Simulation summary

1. melt-quenched amorphous 79Al2O3–21Y2O3 (mol%): r2SCAN+rVV10 (remark: a learned potential made the glass; this method failed its lab check; its conductivities tend to be low) AF thermal conductivity at 600 K 1.47 W/mK
2. amorphous As28Te65Se7: r2SCAN+rVV10 (remark: a learned potential made the glass; this method failed its lab check; its conductivities tend to be low) AF thermal conductivity at 600 K 0.131 W/mK
3. amorphous Ge34Se42Te24: r2SCAN+rVV10 (remark: a learned potential made the glass; this method failed its lab check; its conductivities tend to be low) AF thermal conductivity at 100 K 0.127 W/mK, AF thermal conductivity at 150 K 0.134 W/mK, AF thermal conductivity at 200 K 0.137 W/mK, AF thermal conductivity at 250 K 0.139 W/mK, AF thermal conductivity at 400 K 0.141 W/mK, AF thermal conductivity at 500 K 0.141 W/mK
4. amorphous Nb73Bi27 oxide: r2SCAN+rVV10 (remark: a learned potential made the glass; this method failed its lab check; its conductivities tend to be low) AF thermal conductivity at 600 K 0.776 W/mK
5. melt-quenched amorphous 57.5Al2O3–42.5MgO (mol%): r2SCAN+rVV10 (remark: a learned potential made the glass; this method failed its lab check; its conductivities tend to be low) AF thermal conductivity at 600 K 1.78 W/mK
6. melt-quenched amorphous 59Ta2O5–22Y2O3–19La2O3 (mol%): r2SCAN+rVV10 (remark: a learned potential made the glass; this method failed its lab check; its conductivities tend to be low) AF thermal conductivity at 100 K 0.376 W/mK, AF thermal conductivity at 150 K 0.500 W/mK, AF thermal conductivity at 200 K 0.590 W/mK, AF thermal conductivity at 250 K 0.655 W/mK, AF thermal conductivity at 400 K 0.762 W/mK, AF thermal conductivity at 500 K 0.796 W/mK
7. melt-quenched amorphous 80TeO2–20Li2O (mol%): r2SCAN+rVV10 (remark: a learned potential made the glass; this method failed its lab check; its conductivities tend to be low) AF thermal conductivity at 600 K 0.589 W/mK
8. melt-quenched amorphous Si45N39C16 (ρ = 2.666 g/cm³): r2SCAN+rVV10 (remark: a learned potential made the glass; this method failed its lab check; its conductivities tend to be low) AF thermal conductivity at 100 K 0.485 W/mK, AF thermal conductivity at 150 K 0.777 W/mK, AF thermal conductivity at 200 K 0.998 W/mK, AF thermal conductivity at 250 K 1.16 W/mK, AF thermal conductivity at 400 K 1.43 W/mK, AF thermal conductivity at 500 K 1.52 W/mK
9. melt-quenched amorphous Ge6Te59Se35: r2SCAN+rVV10 (remark: a learned potential made the glass; this method failed its lab check; its conductivities tend to be low) AF thermal conductivity at 100 K 0.128 W/mK, AF thermal conductivity at 150 K 0.132 W/mK, AF thermal conductivity at 200 K 0.133 W/mK, AF thermal conductivity at 250 K 0.134 W/mK, AF thermal conductivity at 400 K 0.135 W/mK, AF thermal conductivity at 500 K 0.135 W/mK
10. melt-quenched amorphous 25Ta2O5–48.8SiO2–26.2HfO2 (mol%): r2SCAN+rVV10 (remark: a learned potential made the glass; this method failed its lab check; its conductivities tend to be low) AF thermal conductivity at 100 K 0.325 W/mK, AF thermal conductivity at 150 K 0.428 W/mK, AF thermal conductivity at 200 K 0.502 W/mK, AF thermal conductivity at 250 K 0.557 W/mK, AF thermal conductivity at 400 K 0.659 W/mK, AF thermal conductivity at 500 K 0.696 W/mK
11. melt-quenched amorphous Al0.6Si0.4O1.504N0.131: r2SCAN+rVV10 (remark: a learned potential made the glass; this method failed its lab check; its conductivities tend to be low) AF thermal conductivity at 100 K 0.495 W/mK, AF thermal conductivity at 150 K 0.753 W/mK, AF thermal conductivity at 200 K 0.944 W/mK, AF thermal conductivity at 250 K 1.08 W/mK, AF thermal conductivity at 400 K 1.33 W/mK, AF thermal conductivity at 500 K 1.41 W/mK
12. melt-quenched amorphous Hf0.5La0.39Si0.11O1.475N0.22: r2SCAN+rVV10 (remark: a learned potential made the glass; this method failed its lab check; its conductivities tend to be low) AF thermal conductivity at 100 K 0.381 W/mK, AF thermal conductivity at 150 K 0.506 W/mK, AF thermal conductivity at 200 K 0.597 W/mK, AF thermal conductivity at 250 K 0.661 W/mK, AF thermal conductivity at 400 K 0.761 W/mK, AF thermal conductivity at 500 K 0.791 W/mK
13. melt-quenched amorphous 43.7SnO2–41.4ZnO–14.9Ga2O3 (mol%): r2SCAN+rVV10 (remark: a learned potential made the glass; this method failed its lab check; its conductivities tend to be low) AF thermal conductivity at 100 K 0.460 W/mK, AF thermal conductivity at 150 K 0.609 W/mK, AF thermal conductivity at 200 K 0.709 W/mK, AF thermal conductivity at 250 K 0.778 W/mK, AF thermal conductivity at 400 K 0.884 W/mK, AF thermal conductivity at 500 K 0.916 W/mK
14. amorphous Si48B29H23 at 2.258 g/cm³: r2SCAN+rVV10 (remark: a learned potential made the glass; this method failed its lab check; its conductivities tend to be low) AF thermal conductivity at 100 K 0.357 W/mK, AF thermal conductivity at 150 K 0.467 W/mK, AF thermal conductivity at 200 K 0.533 W/mK, AF thermal conductivity at 250 K 0.574 W/mK, AF thermal conductivity at 400 K 0.633 W/mK, AF thermal conductivity at 500 K 0.651 W/mK
15. amorphous Ge45Ga16Se39: r2SCAN+rVV10 (remark: a learned potential made the glass; this method failed its lab check; its conductivities tend to be low) AF thermal conductivity at 100 K 0.221 W/mK, AF thermal conductivity at 150 K 0.243 W/mK, AF thermal conductivity at 200 K 0.252 W/mK, AF thermal conductivity at 250 K 0.257 W/mK, AF thermal conductivity at 400 K 0.262 W/mK, AF thermal conductivity at 500 K 0.264 W/mK
16. melt-quenched amorphous B47N41C7H5 (ρ = 2.951 g/cm³): r2SCAN+rVV10 (remark: a learned potential made the glass; this method failed its lab check; its conductivities tend to be low) AF thermal conductivity at 100 K 0.453 W/mK, AF thermal conductivity at 150 K 0.875 W/mK, AF thermal conductivity at 200 K 1.31 W/mK, AF thermal conductivity at 250 K 1.72 W/mK, AF thermal conductivity at 400 K 2.58 W/mK, AF thermal conductivity at 500 K 2.93 W/mK
17. melt-quenched amorphous 85.2SnO2–9.3In2O3–5.5SiO2 (mol%): r2SCAN+rVV10 (remark: a learned potential made the glass; this method failed its lab check; its conductivities tend to be low) AF thermal conductivity at 100 K 0.418 W/mK, AF thermal conductivity at 150 K 0.559 W/mK, AF thermal conductivity at 200 K 0.657 W/mK, AF thermal conductivity at 250 K 0.726 W/mK, AF thermal conductivity at 400 K 0.833 W/mK, AF thermal conductivity at 500 K 0.865 W/mK
18. amorphous Nb65La18Bi12Si5 oxide: r2SCAN+rVV10 (remark: a learned potential made the glass; this method failed its lab check; its conductivities tend to be low) AF thermal conductivity at 600 K 0.797 W/mK
19. melt-quenched amorphous 43.9Ta2O5–56.1MgO (mol%): r2SCAN+rVV10 (remark: a learned potential made the glass; this method failed its lab check; its conductivities tend to be low) AF thermal conductivity at 100 K 0.378 W/mK, AF thermal conductivity at 150 K 0.532 W/mK, AF thermal conductivity at 200 K 0.645 W/mK, AF thermal conductivity at 250 K 0.725 W/mK, AF thermal conductivity at 400 K 0.858 W/mK, AF thermal conductivity at 500 K 0.900 W/mK
20. melt-quenched amorphous Si88H12 (ρ = 2.167 g/cm³): r2SCAN+rVV10 (remark: a learned potential made the glass; this method failed its lab check; its conductivities tend to be low) AF thermal conductivity at 600 K 0.686 W/mK
21. melt-quenched amorphous 35.4In2O3–18.5Ga2O3–30.8ZnO–15.4SnO2 (mol%): r2SCAN+rVV10 (remark: a learned potential made the glass; this method failed its lab check; its conductivities tend to be low) AF thermal conductivity at 100 K 0.446 W/mK, AF thermal conductivity at 150 K 0.580 W/mK, AF thermal conductivity at 200 K 0.671 W/mK, AF thermal conductivity at 250 K 0.733 W/mK, AF thermal conductivity at 400 K 0.827 W/mK, AF thermal conductivity at 500 K 0.855 W/mK
22. amorphous Ge84Pb16 oxide: r2SCAN+rVV10 (remark: a learned potential made the glass; this method failed its lab check; its conductivities tend to be low) AF thermal conductivity at 100 K 0.323 W/mK, AF thermal conductivity at 150 K 0.406 W/mK, AF thermal conductivity at 200 K 0.457 W/mK, AF thermal conductivity at 250 K 0.492 W/mK, AF thermal conductivity at 400 K 0.551 W/mK, AF thermal conductivity at 500 K 0.572 W/mK
23. melt-quenched amorphous Ge30P10Se42Te18: r2SCAN+rVV10 (remark: a learned potential made the glass; this method failed its lab check; its conductivities tend to be low) AF thermal conductivity at 600 K 0.150 W/mK
24. melt-quenched amorphous C51Si40N9 (ρ = 2.881 g/cm³): r2SCAN+rVV10 (remark: a learned potential made the glass; this method failed its lab check; its conductivities tend to be low) AF thermal conductivity at 600 K 1.63 W/mK
25. amorphous Ta75Al25 oxide: r2SCAN+rVV10 (remark: a learned potential made the glass; this method failed its lab check; its conductivities tend to be low) AF thermal conductivity at 600 K 0.817 W/mK
26. melt-quenched amorphous 65.4ZnO–13.6In2O3–9.9Ga2O3–11.1SnO2 (mol%): r2SCAN+rVV10 (remark: a learned potential made the glass; this method failed its lab check; its conductivities tend to be low) AF thermal conductivity at 600 K 0.869 W/mK
27. melt-quenched amorphous Ge28Si24As8Se40: r2SCAN+rVV10 (remark: a learned potential made the glass; this method failed its lab check; its conductivities tend to be low) AF thermal conductivity at 600 K 0.211 W/mK
28. melt-quenched amorphous Sb34Ge17Se49: r2SCAN+rVV10 (remark: a learned potential made the glass; this method failed its lab check; its conductivities tend to be low) AF thermal conductivity at 100 K 0.146 W/mK, AF thermal conductivity at 150 K 0.154 W/mK, AF thermal conductivity at 200 K 0.158 W/mK, AF thermal conductivity at 250 K 0.159 W/mK, AF thermal conductivity at 400 K 0.161 W/mK, AF thermal conductivity at 500 K 0.162 W/mK
29. melt-quenched amorphous Hf0.52Si0.48O0.8N0.8: r2SCAN+rVV10 (remark: a learned potential made the glass; this method failed its lab check; its conductivities tend to be low) AF thermal conductivity at 600 K 0.898 W/mK
30. melt-quenched amorphous 79.4SnO2–14.8ZnO–5.8In2O3 (mol%): r2SCAN+rVV10 (remark: a learned potential made the glass; this method failed its lab check; its conductivities tend to be low) AF thermal conductivity at 600 K 0.949 W/mK
31. melt-quenched amorphous Si44H35C21 (ρ = 1.864 g/cm³): r2SCAN+rVV10 (remark: a learned potential made the glass; the alloy has partly unmixed; this method failed its lab check; its conductivities tend to be low) AF thermal conductivity at 600 K 0.554 W/mK
32. amorphous Zn73Hf20Ga7 oxide: r2SCAN+rVV10 (remark: a learned potential made the glass; this method failed its lab check; its conductivities tend to be low) AF thermal conductivity at 100 K 0.416 W/mK, AF thermal conductivity at 150 K 0.537 W/mK, AF thermal conductivity at 200 K 0.621 W/mK, AF thermal conductivity at 250 K 0.679 W/mK, AF thermal conductivity at 400 K 0.768 W/mK, AF thermal conductivity at 500 K 0.795 W/mK